We ran a calculation of effective masses (r2SCAN on HSE06's structure, without spin-orbit coupling) on SiC2 (silicon dicarbide) (P4_12_12, #92) and found that its separation ΔE between the top valence band and the next lower band at the hole band edge is 1.27 eV. We ran r²SCAN on KLiMgTe2 (I-4m2, #119) and found that its separation ΔE between the top valence band and the next lower band at the hole band edge is 0.76 eV.